Calculated properties

transition-state theory on optB88-vdW//r2SCAN+rVV10 (no better than guessing on published processes) predicts that the initial uptake of bis(ethylcyclopentadienyl)ruthenium after the inhibitor 3-hexyne (100 Pa; a layer with a one-molecule gap in each cell wherever it stays) on bare TiN(100) versus amorphous Si3N4 with 4.3 NH2 and 4.3 NH per nm² (precursor at 10 Pa) (remark: r2SCAN+rVV10 missed its lab check on sticking probabilities; first steps on ideal surfaces, not a film's selectivity; one patch of a glass that a learned potential made; the slab has a lower form; this approach missed its lab check on selectivity; uptake on Si3N4 is rough; uptake on TiN(100) is rough) has a decades of uptake selectivity, TiN(100) over Si$_{3}$N$_{4}$, at 150 °C of 8.7, a decades of uptake selectivity, TiN(100) over Si$_{3}$N$_{4}$, at 250 °C of 7.1 and a decades of uptake selectivity, TiN(100) over Si$_{3}$N$_{4}$, at 350 °C of 6.1.